* ZrRu2Zn in P4/mmm: r²SCAN ΔH_f -0.34 eV per atom
* Sn2Ge3 in Imma, No. 74: AM05 (remark: doubtful: it includes the strain energy of another functional's geometry) ΔH_f 0.06 eV per atom
* Pb8Ca3Ba in R32, No. 155: r2SCAN+rVV10+SOC ΔH_f -0.30 eV per atom
* Ti2Si in P6_3/mmc, No. 194: WC (remark: doubtful: it includes the strain energy of another functional's geometry) ΔH_f -0.68 eV per atom
* Sc2TaRu3Si3 in Amm2: r²SCAN ΔH_f -0.89 eV per atom
* Rh3Zr2Y in P4/mmm, No. 123: HSE06 (remark: doubtful: it includes the strain energy of another functional's geometry) ΔH_f -0.99 eV per atom
* Ga6N3PAs2 in P31m, No. 157: AM05 (remark: doubtful: it includes the strain energy of another functional's geometry) ΔH_f -0.12 eV per atom
* InAlZn4Sr2Si2 in C2, No. 5: rev-vdW-DF2 (remark: doubtful: it includes the strain energy of another functional's geometry) ΔH_f -0.31 eV per atom
* Ti2PtSi2 in P4/mbm: PBEsol ΔH_f -0.97 eV per atom
* IrTa in Pnma, No. 62: r²SCAN ΔH_f -0.63 eV per atom
* Ca4Te3O in Pm-3m: LAK (remark: doubtful: it includes the strain energy of another functional's geometry) ΔH_f -1.68 eV per atom
* Ba2O2Te in C2/m, No. 12: MS-PBEl ΔH_f -1.83 eV per atom
* CuNi2Hf3 in P4/mmm, No. 123: MS-PBEl ΔH_f -0.32 eV per atom
* HfGeS4 in I4_1/a, No. 88: SevenNet-l3i5 (machine-learned potential) ΔH_f -0.76 eV per atom
* Zn3PCl3 in Pm, No. 6: r2SCAN+SOC ΔH_f -0.99 eV per atom
* Au2ZrHf in P4mm, No. 99: r2SCAN+SOC ΔH_f -0.62 eV per atom